Task: estimate the r2SCAN result for Ca2La3Ni2 in No. 12.
Answer: interband imaginary permittivity ε″ at 3 eV 8.4 and interband imaginary permittivity ε″ at 5 eV 4.2